{"compound": "β-Si3N4", "system": "titanium–silicon complex (Ti_Si–Si_N), charge state +3, Cs symmetry", "method": "HSE06 at r²SCAN's lattice", "mean distance from Si to 3 N neighbours (for the defect's Si) [Å]": 1.711}